Au4PbSiP4 (space group Amm2)
functional: GGA-PBE
remark: doubtful
mean NN distance: 2.383 angstrom
cell parameter along the c axis: 11.70 angstrom
mean bond length at the Pb site for 9-fold coordination: 3.527 angstrom
mean bond length at the Si site for 9-fold coordination: 2.996 angstrom

LiCoPO4(100) slab (space group No. 82), 9.5 Å film
functional: GGA-PBEsol
mean NN distance: 1.646 angstrom
separation of the film's two opposite outermost atomic planes: 8.861 angstrom
minimum interatomic distance: 1.534 angstrom

AgIn, (100) film, about 7 Å thick (on the ordered crystal's own axes), with Al for the outermost In
functional: GGA-PBEsol
mean NN distance: 2.815 angstrom
thickness d from the bottommost to the topmost atom: 4.596 angstrom
nearest-neighbor distance between a substituted site and the rest of the film: 2.812 angstrom

MoReS2Se2 (space group No. 8), sheet, 2 layers
functional: PBE+D3(BJ)
mean NN distance: 2.428 angstrom
thickness d from the bottommost to the topmost atom: 9.745 angstrom
average interlayer distance d: 6.257 angstrom